formula  symmetry  system  functional  remark  result
ferroelectric LiNbO3  R3c  S on O's site, in the growth that favours it most, with chemical potentials relative to the elements of -0.02 eV for S and -2.63 eV for O  r2SCAN with HSE06 band edges  not checked against measurements  formation energy E_f of the defect with charge +4 for a Fermi level at the top of the valence band -8.35 eV; formation energy E_f of the defect with charge +3 for a Fermi level at the top of the valence band -5.22 eV; formation energy E_f of the defect with charge +2 for a Fermi level at the top of the valence band -3.59 eV; formation energy E_f of the defect with charge +1 for a Fermi level at the top of the valence band -0.52 eV; formation energy E_f of the defect with charge 0 for a Fermi level at the top of the valence band 1.72 eV; formation energy with the Fermi level at midgap 1.44 eV
a-In-Ga-O (cation ratio In:Ga = 1:1)  -  108 O atoms, quenched structure 1, no defects  r2SCAN  not checked against measurements; a learned potential made the glass  mean O 1s core-level binding-energy shift in the initial-state approximation for the 29 sites coordinated by 1 In and 2 Ga, referenced to the mean of all O sites -0.01 eV; mean O 1s core-level binding-energy shift in the initial-state approximation for the 3 sites coordinated by 1 In and 3 Ga, referenced to the mean of all O sites -0.10 eV
aqueous complex formation ([Ni(H₂O)₆]^2+ + C₂H₃O₂^- = [Ni(C₂H₃O₂)(H₂O)₅]^+ + H₂O)  -  ligand, in any protonation state: acetate  LC-ωPBE-D3(BJ)/SMD//B3LYP-D4 with no outer waters  the same calculation in ωB97M-V/SMD missed its lab check; the method's mean absolute error on like measurements is 8.8 log units  log K for binding at 25 °C 7.8
wet chemical oxidation of the Si-Si bond of SiH(SiH₃)₂-SiH₃ (Si cluster model) with aqueous HOCl  -  one-step oxidation pathway at c_etchant = 1 M, model with 3 additional explicit H₂O  PBE0-D3(BJ)/SMD//B3LYP-D4  this method missed its lab check  ΔG‡ at 25 °C (maximum rise in G from the reactants or any prior minimum) 91.4 kJ mol⁻¹; log10 of the Eyring rate constant per bond (s⁻¹) at 25 °C and 1 M etchant -3.2
CH₃N(C)CH₂CNCH* dissociation to CH₃N(C)CH₂CNC* + H* at the (111) surface of nickel  -  -  optB88-vdW//rev-vdW-DF2  not checked against measurements  energy change of the surface reaction, each species adsorbed on its own -0.18 eV
a-InGaZnO (In:Ga:Zn = 3:1:2)  -  O atom (bonded to 1 In, 2 Ga and 1 Zn; 3.16 Å from the defect) at an O vacancy holding one H (charge +1; as H on metal; the missing O was bonded to 2 In and 1 Ga; nearest metals In at 2.0 Å, In at 2.4 Å, Ga at 2.4 Å, Ga at 3.2 Å and Zn at 3.5 Å)  r2SCAN  such values missed their lab check; a learned potential made the glass  C_Q (e²qQ/h) of ¹⁷O -2.67 MHz; quadrupolar asymmetry 0.54
NiSi  Pnma  He migration by the interstitial mechanism, on the way He takes a site of Si and pushes that atom out  PBEsol on rescaled r2SCAN geometries  not checked against measurements  [010] migration barrier ΔE_mig without zero-point vibrational energy (ZPVE) 1.05 eV; E_m along [010] (incl. r2SCAN ZPE) 0.99 eV
B1 magnesium oxide  -  aluminum in an interstitial position (Alᵢ), charge +3, defect conc. 1E20 cm-3, w/o free-carrier scattering  HSE06 (partly with r2SCAN force constants) + T-matrix and Boltzmann transport  the same calculation in r2SCAN missed its lab check on dopants that give free carriers; the defect's scattering is probably a little low  ⟨τ_ph-def⁻¹⟩ at 2 THz 94 ns⁻¹; ⟨τ_ph-def⁻¹⟩ at 3 THz 400 ns⁻¹; ⟨τ_ph-def⁻¹⟩ at 4 THz 700 ns⁻¹; ⟨τ_ph-def⁻¹⟩ at 6 THz 280 ns⁻¹; ⟨τ_ph-def⁻¹⟩ at 8 THz 270 ns⁻¹; ⟨τ_ph-def⁻¹⟩ at 12 THz 340 ns⁻¹
bare W(110)  -  reaction Ru(dmpd)2 → C14H21Ru* + H* (by C-H scission; Ru(dmpd)2 = bis(2,4-dimethylpentadienyl)ruthenium), 1.13 nm² cell  RPBE//r2SCAN+rVV10  r2SCAN+rVV10 missed its lab check on barriers; crowded by its periodic images; the adsorbed molecule has a nearly broken bond  activation barrier relative to the adsorbed state 0.50 eV
amorphous SiO₂ surface with an OH density of 4.1 nm⁻²  -  reaction [C3H8Si]H* + RuO4 → [C3H8Si]ORuO2(OH)* at a full inhibitor layer of (dimethylamino)trimethylsilane (bound by SiMe3(NMe2) + H* → SiC3H9* + C2H7N; 2.8 per nm²), 1.45 nm² surface unit cell  r2SCAN+rVV10  not checked against measurements; one patch of a glass that a learned potential made; the slab has a lower form  E(adsorbed products) − E(separated reactants) -0.78 eV
Pca2₁ ZrO₂ with 3.12% Gd on cation sites and 1.56% F on anion sites  -  zero stress, single Zr₃₁GdO₆₃F SQS, single domain, axis 1 ∥ long axis, axis 3 ∥ P (fluorite reference)  r2SCAN+rVV10  -  e33^clamped-ion 0.64 C m⁻²; piezoelectric tensor component e33, internal-displacement contribution -2.29 C m⁻²; unrelaxed-ion elastic constant C33 417 GPa
cubic gallium arsenide  -  arsenic-on-gallium antisite (As_Ga), charge +1, spin 1/2, about Td symmetry, nucleus: As with 4 Ga at 2.45 to 2.46 Å, 3.94 Å from the atom with the most spin, mean of 12 alike  HSE06  -  ⁷⁵As nuclear quadrupole coupling constant 9.56 MHz; η_EFG 0.05; spin-up minus spin-down electron count in the atom's Voronoi cell 0.010 electrons; PAW-sphere s spin population of the atom 0.001 electrons; net p-electron spin within the atom's projector augmented-wave sphere 0.004 electrons
wurtzite-type AlN with zinc substituted on 8.33% and zirconium on 8.33% of the cation sites  -  (0001) film, equibiaxial strain 0%, one SQS realization, cell contents Al₄₀Zn₄Zr₄N₄₈  PBEsol  the same calculation in HSE06 missed its lab check  theoretical band-gap energy (counting any defect levels) 2.34 eV
gas-phase reaction VOF3 → VOF2 + F  -  -  a collision-limit estimate on CCSD(T)//PBE0-D3(BJ)  not checked against measurements  upper bound on log10(k∞/s⁻¹) at 200 °C -34.8; upper bound on log10(k∞/s⁻¹) at 300 °C -25.6; upper bound on log10(k∞/s⁻¹) at 400 °C -19.2
gaseous WO2  -  name: tungsten dioxide  ωB97M-V without VV10//ωB97X-D3(BJ)  spin-contaminated  dipole moment 3.70 D
interstitial O₂ in amorphous InGaZnO_x (In:Ga:Zn = 10:1:1)  -  -  r2SCAN  a learned potential made the glass; not checked against measurements, and a related check on crystals missed  standard deviation over sites beside voids of the effective correlation energy U 0.36 eV
Y3Cu4Ge4  Immm  r2SCAN structure, axes a < b < c  r2SCAN + spin-orbit coupling + Boltzmann transport with a constant mean free path  the same calculation in r2SCAN missed its lab check; so anisotropic that a polycrystal's value can lie far from the mean  ordinary Hall coefficient for B ∥ a and ω_cτ ≪ 1 at 295 K (R_H < 0 for electrons) 5.54 ×10⁻¹⁰ m³/C; normal Hall coefficient at 295 K (low field along b, negative for n-type conduction) 7.98 ×10⁻¹⁰ m³/C; low-field ordinary Hall coefficient R_H at 295 K for B ∥ c 12.1 ×10⁻¹⁰ m³/C; ordinary ⟨R_H⟩ (295 K, B → 0, orientation average) 8.55 ×10⁻¹⁰ m³/C
aqueous-phase [Co(C₆H₅N₃)(H₂O)₅]2+  -  octahedral, quartet, ligand bound by 1 ring N, protonated at ring N; ligand, in any protonation state: benzotriazole  B3LYP-D4/C-PCM with no outer waters  -  d(Co–N_ring) 2.103 Å; shortest Co–O(aqua) bond length 2.126 Å; d_max(Co–OH2) 2.145 Å
non-crystalline Si₃N₄ with 4.3 surface NH₂ and 4.3 surface NH per square nanometer  -  tricarbonyl(1,3-cyclohexadiene)ruthenium adsorbed on a full inhibitor layer of butanal (bound by butanal → C4H8O*; 0.9 per nm²), 1.16 nm² surface unit cell  HSE06-D3(BJ)//r2SCAN+rVV10  not checked against measurements; one patch of a glass that a learned potential made; the slab has a lower form  molecular adsorption energy (negative if bound) -0.90 eV
surface reaction Al(CH₃)₂Cl* + TaF₅* ⟶ Al(CH₃)₂ClF* + TaF₄* on the Al-terminated Al₃Ta(110) slab  -  -  RPBE//rev-vdW-DF2  this method puts whole depositions too far uphill  energy change of the surface reaction, each species adsorbed on its own -0.75 eV
a-In-Zn-O (cation ratio In:Zn = 2:1)  -  In atom (neighbours O at 2.05, 2.08, 2.16, 2.17 and 2.28 Å; nearest metal Zn at 3.07 Å; 2.37 Å from the defect) at interstitial H (charge +1; as a hydroxyl; nearest metals In at 2.4 Å, In at 2.7 Å, In at 2.8 Å, In at 2.9 Å and In at 3.3 Å)  LAK on r2SCAN geometries  such values missed their lab check, which had only other elements; a learned potential made the glass  ¹¹⁵In nuclear quadrupole coupling constant (C_Q) -333 MHz; quadrupolar asymmetry 0.36
gaseous Rh(SiH3)  -  name: (silyl)rhodium  ωB97X-D3(BJ)  -  d(Rh–Si) 2.310 Å
amorphous In-Ga-Zn oxide (In:Ga:Zn = 2:1:2)  -  Ga atom (bonded to 4 O; 2.56 Å from the defect) at an O vacancy holding two H (charge +2; as one H on metal and a hydroxyl; the missing O was bonded to 3 In and 1 Ga; nearest metals Ga at 1.8 Å, In at 2.3 Å, In at 2.5 Å, In at 2.5 Å and Ga at 3.6 Å)  r2SCAN  such values missed their lab check; a learned potential made the glass  ⁷¹Ga quadrupole coupling constant (C_Q) -27.7 MHz; quadrupolar asymmetry 0.71
substitutional Si atom occupying the Hf site at the (011) wall between head-to-tail 90° domains in polar orthorhombic HfO₂ (Pca21)  -  b↔c twin, operation (a,c,b), charge state 0, defect at (0.5, 0.5, 0) in the nonpolar parent cell, one defect per 74 Å² of domain wall  r2SCAN+rVV10  not checked against measurements; the wall slides freely from some places  binding energy of the defect to the domain wall, positive for attraction 0.991 eV
surface-bound SiFI on (101̄1)-oriented hexagonal MoSi₂ with silicon termination  -  -  optB88-vdW//rev-vdW-DF2  the same calculation in rev-vdW-DF2 missed its lab check; the surface itself rearranges  reaction energy of formation from gaseous HF, SiH₄, HI and H₂ -3.00 eV
gas-phase dissociation GeH2Et → GeH2 + C2H5  -  -  B2GP-PLYP-D3(BJ)//ωB97X-D3(BJ)  not checked against measurements  dissociation energy at 0 K 2.02 eV
CuAu-I Ga₀.₅Al₀.₅As  -  silicon in an interstitial position (Siᵢ), alloy with an ordered atomic arrangement  r2SCAN  -  Si–Ga nearest-neighbour bond length for charge +2 2.64 Å; Si–As nearest-neighbour bond length for charge 0 2.39 Å
rhombohedral Ta₆Zn₇  R3̄m  after r2SCAN structural relaxation  r2SCAN + Boltzmann transport with a constant mean free path  not checked against measurements  three-axis average of the transverse orbital MR at a field-mean free path product of 100 T nm 4.0 %; three-axis average of the transverse orbital MR at a field-mean free path product of 1000 T nm 96 %; longitudinal orbital magnetoresistance Δρ/ρ at Bℓ = 100 T nm, averaged over three axes 2.0 %; longitudinal orbital magnetoresistance Δρ/ρ at Bℓ = 1000 T nm, averaged over three axes 31 %
gas-phase dissociative ionization e⁻ + SiI(NMe2)2 → Si(NMe2)2⁺ + I + 2 e⁻  -  -  r2SCAN-D4//ωB97X-D3(BJ)  not checked against measurements  0 K thermochemical threshold energy 9.01 eV
free-standing (111) slab of polar orthorhombic (Pca21) ZrO₂ with 4 cation layers  -  polar axis ∥ c, H₂O adsorbed on both sides (4 per side per 46 Å² cell), the positive side losing 1 H⁺ per cell to the negative side  one-shot HSE06 on r2SCAN+rVV10 orbitals and geometries  not checked against measurements; some molecules are loosely bound and turn easily; sensitive to the arrangement of H  ionisation energy change ΔIE from the bare film (bulk band-edge reference, two-face average) -1.54 eV
H-terminated Si₀.₅Ge₀.₅(100)-(2×1) (one H per dimer atom)  -  reaction Si-H* + Si2H6 → Si-SiH2(SiH3)* + H2, 1.22 nm² surface unit cell  rev-vdW-DF2//r2SCAN+rVV10  not checked against measurements; one random arrangement of the alloy; other bonds change too  E(adsorbed products) − E(separated reactants) -0.39 eV; energy of the separated products relative to the separated reactants -0.37 eV; E_des of the gaseous product 0.03 eV
the reaction CCCC* → 2 C2* on Al-terminated Al3Ti(110)  -  -  r2SCAN+rVV10//rev-vdW-DF2  not checked against measurements  energy change of the surface reaction, each species adsorbed on its own 0.20 eV